DFT results

NaLiS2 [P63/mmc], +3% biaxial strain in the (0001) plane, other dimensions held by RPBE → energy relative to the unstrained cell 7.269 meV/atom, mean in-plane stress, positive in tension 1.877 GPa